Calculated properties

PBEsol gives ZrN [Fm-3m, no. 225] (in compression along [111], other stresses relaxed) (remark: not checked against measurements) an ideal compressive strength (first maximum of the true stress) of 53.9 GPa and a compressive strain (L<sub>0</sub> − L)/L<sub>0</sub> at the stress peak of 20 %.